When chlorine substituting for oxygen next to silicon substituting for zirconium (Cl_O–Si_Zr) in baddeleyite (ZrO₂) (charge -1, on the O site with 3 Zr at 2.05 to 2.16 Å) is calculated with r2SCAN (remark: such values missed their lab check), the O 1s XPS binding energy shift from the pristine host (initial-state approximation, one atom 1.9 Å away from the defect center) is 0.36 eV, the O 1s XPS binding energy shift from the pristine host (initial-state approximation, one atom 2.4 Å away from the defect center) is 0.33 eV, the O 1s XPS binding energy shift from the pristine host (initial-state approximation, one atom 2.5 Å away from the defect center) is -0.71 eV, the initial-state O 1s core-level binding-energy shift relative to the perfect crystal (single atom 3.0 Å from the defect center, lower value of the 2 inequivalent sites at that distance) is -0.94 eV, the initial-state O 1s core-level binding energy shift relative to the pristine crystal for an atom 3.0 Å from the defect center (higher value of 2 inequivalent site types at that distance) is -0.65 eV and the O 1s XPS binding energy shift from the pristine host (initial-state approximation, one atom 3.1 Å away from the defect center) is 0.80 eV.